First-principles data

At the LDA on r2SCAN+rVV10 geometries level, a shorted capacitor of polar (Pca21) Hf0.5Zr0.5O2 (001) between W(110) electrodes (8 cation planes thick, ordered alloy, bcc W strained to fit the film, abrupt single-domain model, polarization counted from cubic fluorite, with 1/2 F added for each outermost cation at its top interface, polarized toward the top interface) (remark: the same calculation in HSE06 missed its lab check) shows an E_C − E_F at the interface that the polarisation points away from of 1.40 eV, a Φ_n (P pointing toward the interface) of 1.61 eV, a p-type SBH (polarization away from the interface) of 2.62 eV and a depth of the valence-band maximum below the electrode Fermi level (P toward the interface) of 2.41 eV. According to TASK on r2SCAN+rVV10 geometries, the Ru/o-Hf0.5Zr0.5O2/Ru stack in short circuit ((111)-oriented Pca2_1 film, (0001)-oriented metal) (6 cation planes thick, ordered alloy, at +1% biaxial strain, hcp Ru strained to fit the film, abrupt single-domain model, polarization counted from cubic fluorite) (remark: the same calculation in HSE06 missed its lab check) has an E_C − E_F at the interface that the polarisation points away from of 2.20 eV, a Φ_n (P pointing toward the interface) of 2.40 eV, a p-type SBH (polarization away from the interface) of 3.08 eV and a depth of the valence-band maximum below the electrode Fermi level (P toward the interface) of 2.88 eV.